An iron atom occupying a nickel lattice site in trigonal Ni2Al3 [P-3m1] (element-rich limits at μi = μi(pure element) or where a vacancy formation energy reaches zero, other compounds neglected) was studied in RPBE on r2SCAN geometries (remark: not checked against measurements), where its heat of solution of bulk iron at the Ni-rich limit equals 1.15 eV and its heat of solution of bulk iron at the Al-rich limit equals -0.34 eV.
the reaction SiI3OC(CH3)(CHC(CH3)(O))* → acac* + SiI3* on Ni/Si-terminated NiSi(010) (axes b < a < c) (acac: acetylacetonate) was studied in harmonic transition-state theory on optB88-vdW//rev-vdW-DF2 (remark: the same calculation in rev-vdW-DF2 missed its lab check on barriers; a lower, chelated state may have been missed; it probably has a faster way to split; only an estimate, as no saddle converged), where its log10 of the forward rate coefficient in s⁻¹ at 200 °C equals 12.2, its log10 of the forward rate coefficient in s⁻¹ at 300 °C equals 12.4 and its log10 of the forward rate coefficient in s⁻¹ at 400 °C equals 12.6.